O vacancy with added N near the amorphous La2O3/amorphous SiO2 interface, 1.8 Å into the amorphous La2O3 from interface 1
functional: HISS
remark: one site in one model; not checked against measurements
detachment energy of nitrogen as a free atom, with the charge state staying at 0: 5.79 eV
binding energy with respect to atomic N (positive = exothermic binding) at E_F = E_C of amorphous La2O3: 8.48 eV

nitrogen-decorated oxygen vacancy close to the a-Al2O3/bixbyite-In2O3(001) interface, 5.2 Å into the amorphous Al2O3 from interface 1
functional: HISS
remark: one site in one model; a nearby site is lower; a lower state of another sort isn't counted; a lower structure may be missing; the passivant doesn't stay bonded at the defect; includes a wider rearrangement of the stack; its depth differs with its charge; not checked against measurements
binding energy E_B of N (free-atom reference, ε_F = E_VBM of cubic bixbyite In2O3, positive for exothermic binding): 11.49 eV